First-principles data

Task: estimate the r²SCAN+rVV10 result for wurtzite indium(III) antimonide.
Answer: incompressibility 46 GPa
When InSb (F-43m) is measured, the bulk modulus is 46.9 GPa (298 K, from single-crystal elastic constants).